DFT results

LaAlTa2O8 (I-4, no. 82)
functional: B3LYP
calculated band gap: 4.97 eV